Crystal & Symmetry & Case & Functional & Remark & Harmonic average of the effective mass of holes over crystal directions [m0] \\
\hline
CdZn4Se3Te2 & Cm & +0.8% biaxial strain in the (001) plane & r2SCAN & doubtful & 0.280 \\